DFT (r2SCAN) gives B19 TiAu (Pmma) a bulk elastic modulus of 145 GPa.
PET-MAD-S 1.6+D3(BJ) (machine-learned potential) gives Ba3Sr3Au4Zn4As8 (C2/m) a bulk elastic modulus of 58 GPa.
DFT (PBEsol) gives ZrMnPt2 (I-4m2) a bulk elastic modulus of 199 GPa.
PET-MAD-S 1.6 (machine-learned potential) predicts that FrLiPo (P4/nmm) has a bulk elastic modulus of 12 GPa.
DFT (PBEsol) predicts that TiNb4Mo5 (P4/mmm) has a bulk elastic modulus of 222 GPa.
rigid-ion Morse (force field) gives ordered Ba0.5Ca0.5O (P4/mmm) a bulk elastic modulus of 71 GPa.
SevenNet-l3i5 (machine-learned potential) predicts that NbV2B6 (R-3m) has a bulk elastic modulus of 295 GPa.
MACE-MPA-0 (machine-learned potential) predicts that La3AuAg3 (Imm2) has a bulk elastic modulus of 48 GPa.